Computed values

compound	space group	system	method	remark	result
CrRh2Se4	P-1	neutral vacant Rh site (Va_Rh), 28-atom cell	PBEsol	-	density of electronic states g(E) within roughly 0.4 eV on either side of the Fermi level 0.498 states/eV per atom; near-E_F spin polarization 4.79 %; total spin magnetic moment of the cell 0.836 Bohr magnetons; highest spin magnetic moment among all atomic sites 2.655 Bohr magnetons
LaFeCoB2	I-4m2	neutral La-on-Fe antisite (La_Fe), 25-atom cell	HISS	doubtful: the average over energy may be far from the value at the Fermi level itself, and can even change the other way	density of electronic states g(E) within roughly 0.4 eV on either side of the Fermi level 0.266 states/eV per atom
Ti4CuAl3	R3m	(11-20) surface, 4.3 Å film	optB88-vdW	-	theoretical energy gap 0.00 eV
W5MoIr5Cu	Pm	-	MS0	-	density of electronic states g(E) within roughly 0.4 eV on either side of the Fermi level 0.572 states/eV per atom
Sr5Ga9	R-3m	Y-for-Sr substitution (Y_Sr) (16-fold site), 1 in 10	r2SCAN	-	density of electronic states g(E) within roughly 0.4 eV on either side of the Fermi level 0.347 states/eV per atom
SnNb2MoS8	P3m1	Ta-for-Nb substitution (Ta_Nb) (site 2 of 2), 1 in 6	rVV10	-	density of electronic states g(E) within roughly 0.4 eV on either side of the Fermi level 0.409 states/eV per atom; near-E_F spin polarization -3.69 %; highest spin magnetic moment among all atomic sites 0.219 Bohr magnetons
Hg6Cd2SeS3Te4	Pm	-	HSE06	-	theoretical energy gap 0.00 eV
Mo2RhPt	P4/mmm	neutral vacant Mo site (Va_Mo), 32-atom cell, from the pure elements	PBEsol	-	formation energy 2.35 eV
PtIn2	-	slab cut parallel to the (101) plane, about 11 Å thick, with Al for the outermost In	HSE12	-	work function 4.46 eV
La2Cu3Ge	Fmmm	neutral vacant Ge site (Va_Ge), 36-atom cell, from the pure elements	r2SCAN	-	formation energy 2.26 eV
ZrTi4Ir	C2/m	(0 1 0) facet, 4.5 Å film	r2SCAN+SOC	-	density of electronic states g(E) within roughly 0.2 eV on either side of the Fermi level 1.359 states/eV per atom
TiW2	Fd-3m	neutral Ti-on-W antisite (Ti_W), 24-atom cell	LAK	-	density of electronic states g(E) within roughly 0.4 eV on either side of the Fermi level 0.541 states/eV per atom
CuH6N2Br	C2/c	Zn substituting for Cu, 1 in 4	r2SCAN+D3(BJ)	-	average of the 2 shortest interatomic distances from the doping site 2.208 Å; change in cell volume per atom 0.120 %
ordered Hf0.8Ti0.2C	-	slab cut parallel to the (100) plane, about 7 Å thick ({310} on the underlying cubic axes), with B for the outermost C	r2SCAN	-	density of electronic states g(E) within roughly 0.2 eV on either side of the Fermi level 0.240 states/eV per atom
Ta3AsP2	P-6m2	(11-20) facet, 8.3 Å film	PBEsol	-	density of electronic states g(E) within roughly 0.2 eV on either side of the Fermi level 0.530 states/eV per atom
Si5C7	Pm	Al-for-Si substitution (Al_Si) (site 5 of 5), 1 in 20	GFN1-xTB (tight binding)	-	theoretical largest gap near E_F 0.867 eV; theoretical gap between the highest occupied and lowest unoccupied levels 0.000 eV
CaLa2Zn3	P4/mmm	Li-for-Zn substitution (Li_Zn) (next to 4 Ca and 4 La), 1 in 12	r2SCAN+SOC	-	density of electronic states g(E) within roughly 0.4 eV on either side of the Fermi level 0.774 states/eV per atom
WMo2CrN4	P-6m2	-	HSE06	doubtful: it includes the strain energy of another functional's geometry	formation energy -0.20 eV/atom
fluorite-type nickel disilicide	-	-	TPSS	-	density of electronic states g(E) within roughly 0.4 eV on either side of the Fermi level 0.301 states/eV per atom
Ag4Cu5	C2/m	-	EAM (force field)	-	Hill-averaged shear modulus G_H 25.43 GPa; Young's modulus (Voigt–Reuss–Hill average) 71.23 GPa; Voigt-Reuss-Hill Poisson ratio ν_VRH 0.401; longitudinal acoustic velocity (polycrystalline average) 4.025 km s⁻¹; transverse sound velocity v_t of the polycrystalline aggregate 1.639 km s⁻¹; Debye temperature from elastic constants 226.0 K
La4SnSbSe2	P2/m	neutral Sb-on-Se antisite (site 2 of 2), 32-atom cell	LDA	-	density of electronic states g(E) within roughly 0.4 eV on either side of the Fermi level 0.320 states/eV per atom
delta-Pd2Al3	-	-	LDA	-	density of electronic states g(E) within roughly 0.4 eV on either side of the Fermi level 0.231 states/eV per atom
titanium trisulphide (TiS3)	P21/m	La-for-Ti substitution (La_Ti), 1 in 8	r2SCAN	-	total spin magnetic moment of the cell 1 Bohr magnetons; highest spin magnetic moment among all atomic sites 0.094 Bohr magnetons
CSi3	P-4m2	-	LDA	-	theoretical energy gap 0.00 eV
Ba3SrNb2O9	P-3m1	-	LDA+U	-	theoretical largest gap near E_F 2.935 eV; theoretical gap between the highest occupied and lowest unoccupied levels 2.935 eV
kyanite (Al2SiO5)	-	Cd-for-Al substitution (Cd_Al) (site 2 of 4), 1 in 8	r2SCAN	-	lattice parameter a 5.700 Å; lattice parameter b 7.231 Å; c lattice constant 7.919 Å; average of the 6 shortest interatomic distances from the doping site 2.162 Å; change in cell volume per atom 4.925 %
langasite-type Ca3Ga3Si2TaO14	-	Se-for-O substitution (Se_O) (next to 1 Ga and 1 Ta), 1 in 28	r2SCAN	-	theoretical largest gap near E_F 3.411 eV; theoretical gap between the highest occupied and lowest unoccupied levels 3.411 eV
In2B2PAs3	Cm	(0 1 0) facet, 3.7 Å film	r2SCAN	-	conduction band minimum below the vacuum level 4.00 eV
orthorhombic copper metagermanate	-	two-dimensional crystal, 2 layers	rVV10	not the ground state	magnetic moment per atom 0.20 μB per atom
Cd6ZnTe7	R3m	neutral Cd-on-Te antisite (Cd_Te) (site 7 of 7), 42-atom cell	PBEsol	-	average outward displacement of the defect's nearest neighbors 0.014 Å; largest displacement magnitude among host-lattice atoms 0.174 Å
Sc2MnNi2	C2/m	neutral Mn-on-Sc antisite (Mn_Sc), 30-atom cell	BEEF-vdW	-	density of electronic states g(E) within roughly 0.4 eV on either side of the Fermi level 0.918 states/eV per atom; near-E_F spin polarization -3.03 %; total spin magnetic moment of the cell 4.029 Bohr magnetons; highest spin magnetic moment among all atomic sites 3.840 Bohr magnetons
LaNiCuSi2	P4/nmm	(1 0 0) facet, 8.2 Å film	LDA	doubtful: it includes the strain energy of another functional's geometry	surface energy γ 1.74 J/m²